Computed values

CaPdNiP2 in #119 / r2SCAN meta-GGA / density of states within about 0.2 eV of the Fermi level 0.413 states/eV per atom
Ag5In4 in #2 / r2SCAN meta-GGA / formation energy 0.0 eV/atom
CaLaPdAu in F-43m, (110) surface, 10.2 Å film / r2SCAN meta-GGA / work function 2.7 eV
PtZn7 in #225, neutral Zn antisite on the Pt site, Zn-rich limit, 32-atom supercell / HSE06 hybrid DFT (remark: doubtful: it includes the strain energy of another functional's geometry) / formation energy 0.6 eV
Mg2Hg8SeS7Te2 in #5 / MS1 (remark: doubtful: it includes the strain energy of another functional's geometry) / energy of mixing from MgHg4S4Te and MgHg4Se4Te in the I-4m2 structure -6.349 meV/atom
Cs2MgSnTe4 in #121 / PET-MAD-S 1.6+D3(BJ) (machine-learned potential) (remark: without LO-TO splitting) / highest zone-center phonon frequency 253 cm-1
Mg8Bi in #139, (100) slab, thickness t = 19.4 Å / DFT (PBEsol) / work function 3.5 eV
Sn4SbAs2 in #121 / DFT (PBEsol) / bulk modulus 40 GPa
Pt3Cu in Cmmm / r2SCAN meta-GGA / lattice constant a 5.445 Å / lattice constant b 7.734 Å / lattice constant c 2.747 Å
PdPtGe in #119, (100) slab, thickness t = 7.9 Å / r2SCAN+SOC (remark: doubtful: it includes the strain energy of another functional's geometry) / surface energy 1.3 J/m2
Zr4N in #221, neutral vacant N site, 40 atoms/cell / r2SCAN+SOC / density of states within about 0.4 eV of the Fermi level 0.854 states/eV per atom
In2Al2NP3 in #156, (11-20) slab, thickness t = 9.6 Å / mTASK / ionization energy 5.4 eV